Simulation summary

| Crystal | System | Method | Remark | Result |
|---|---|---|---|---|
| HCl* → Cl* + H* on Cl-precovered Mo(110) (8.0 Cl atoms/nm²) | 1.12 nm² cell | RPBE//rev-vdW-DF2 | the layer rearranges into a higher form than its reference, and a lower one may exist; any barrier to entering the layer is left out; the saddle is mainly another motion than the bond's breaking | transition-state energy relative to the gas-phase reactant 0.88 eV |
| reaction Cu(hfac)(vtms)* → Cu(vtms)* + hfac* on Al-terminated θ-CuAl2(001) precovered with 15.9 Al per nm² | 1.83 nm² cell, hfac: hexafluoroacetylacetonate, vtms: vinyltrimethylsilane, SiC5H12 | r2SCAN+rVV10//rev-vdW-DF2 | the same calculation in rev-vdW-DF2 missed its lab check on clean surfaces' barriers; the saddle has no imaginary mode on a rigid slab; the surface itself rearranges | transition-state energy relative to the gas-phase reactant -3.11 eV; change in apparent activation energy relative to the clean surface, both measured from the gas phase 0.20 eV |